DFT results

diffusion of the Si vacancy along the (103)[010] symmetric tilt grain boundary in C11b WSi2 by PBEsol (remark: not checked against measurements) -> segregation energy of the defect from the WSi$_{2}$ lattice interior (negative = trapped at the boundary) -1.14 eV